DFT results

LAK on r2SCAN geometries predicts that an O atom (bonded to 1 In and 2 Ga; 3.53 Å from the defect) at interstitial H (charge +1; as a hydroxyl; nearest metals Ga at 2.3 Å, In at 2.5 Å, Ga at 2.5 Å, Zn at 2.6 Å and Ga at 2.7 Å) in amorphous InGaZnO4 quenched at 270 K/ps (remark: such values missed their lab check; a learned potential made the glass) has a ¹⁷O quadrupolar coupling constant C_Q of 5.33 MHz.